Simulation summary

r²SCAN gives Heusler InAu2Ho a relative increase in electrical resistivity with temperature at room temperature of 0.34 % per K, a resistivity ρ at T = 77 K of 4.4 μΩ-cm, a 8 nm wire resistivity at room temperature along the best of three axes of 31 μΩ-cm, a current-weighted carrier mean free path ℓ (300 K) of 6.3 nm, a Drude momentum relaxation time at room temperature of 6.0 fs and a Wiedemann–Franz estimate of κ_e at room temperature of 38 W/mK.
PBEsol with spin–orbit coupling predicts that the lanthanum bismuth telluride La5BiTe4 (I4/mmm) has a relative increase in electrical resistivity with temperature at room temperature of 0.34 % per K, a resistivity ρ at T = 77 K of 5.7 μΩ-cm, a 8 nm wire resistivity at room temperature along the best of three axes of 43 μΩ-cm, a current-weighted carrier mean free path ℓ (300 K) of 6.9 nm, a Drude momentum relaxation time at room temperature of 11 fs and a Wiedemann–Franz estimate of κ_e at room temperature of 27 W/mK.
r²SCAN predicts that Sr10Si10O (Immm) has a relative increase in electrical resistivity with temperature at room temperature of 0.35 % per K, a resistivity ρ at T = 77 K of 83 μΩ-cm, a 8 nm wire resistivity at room temperature along the best of three axes of 220 μΩ-cm, a current-weighted carrier mean free path ℓ (300 K) of 1.8 nm, a Drude momentum relaxation time at room temperature of 4.6 fs and a Wiedemann–Franz estimate of κ_e at room temperature of 1.9 W/mK.
PBEsol with spin–orbit coupling predicts that hafnium tin carbide MAX phase (P6_3/mmc) has a relative increase in electrical resistivity with temperature at room temperature of 0.38 % per K, a resistivity ρ at T = 77 K of 2.6 μΩ-cm, a 8 nm wire resistivity at room temperature along the best of three axes of 25 μΩ-cm, a current-weighted carrier mean free path ℓ (300 K) of 9.8 nm, a Drude momentum relaxation time at room temperature of 13 fs and a Wiedemann–Franz estimate of κ_e at room temperature of 45 W/mK.
PBEsol with spin–orbit coupling predicts that the Li-Pt-Ga compound LiPtGa2 (Fm-3m) has a relative increase in electrical resistivity with temperature at room temperature of 0.35 % per K, a resistivity ρ at T = 77 K of 2.3 μΩ-cm, a 8 nm wire resistivity at room temperature along the best of three axes of 25 μΩ-cm, a current-weighted carrier mean free path ℓ (300 K) of 10 nm, a Drude momentum relaxation time at room temperature of 9.4 fs and a Wiedemann–Franz estimate of κ_e at room temperature of 62 W/mK.
r²SCAN predicts that Rh2HoB2C (I4/mmm) has a relative increase in electrical resistivity with temperature at room temperature of 0.40 % per K, a resistivity ρ at T = 77 K of 2.6 μΩ-cm, a 8 nm wire resistivity at room temperature along the best of three axes of 31 μΩ-cm, a current-weighted carrier mean free path ℓ (300 K) of 7.8 nm, a Drude momentum relaxation time at room temperature of 11 fs and a Wiedemann–Franz estimate of κ_e at room temperature of 38 W/mK.
PBEsol with spin–orbit coupling predicts that the indium telluride In3Te4 (R-3m) has a relative increase in electrical resistivity with temperature at room temperature of 0.34 % per K, a resistivity ρ at T = 77 K of 12 μΩ-cm, a 8 nm wire resistivity at room temperature along the best of three axes of 78 μΩ-cm, a current-weighted carrier mean free path ℓ (300 K) of 7.6 nm, a Drude momentum relaxation time at room temperature of 8.7 fs and a Wiedemann–Franz estimate of κ_e at room temperature of 14 W/mK.
r²SCAN gives Mo2AlC (R3m) a relative increase in electrical resistivity with temperature at room temperature of 0.41 % per K, a resistivity ρ at T = 77 K of 1.7 μΩ-cm, a 8 nm wire resistivity at room temperature along the best of three axes of 21 μΩ-cm, a current-weighted carrier mean free path ℓ (300 K) of 7.0 nm, a Drude momentum relaxation time at room temperature of 11 fs and a Wiedemann–Franz estimate of κ_e at room temperature of 45 W/mK.
PBEsol with spin–orbit coupling gives the Ca-Pt-Zn compound Ca2Pt3Zn (R-3m) a relative increase in electrical resistivity with temperature at room temperature of 0.35 % per K, a resistivity ρ at T = 77 K of 3.4 μΩ-cm, a 8 nm wire resistivity at room temperature along the best of three axes of 29 μΩ-cm, a current-weighted carrier mean free path ℓ (300 K) of 13 nm, a Drude momentum relaxation time at room temperature of 22 fs and a Wiedemann–Franz estimate of κ_e at room temperature of 41 W/mK.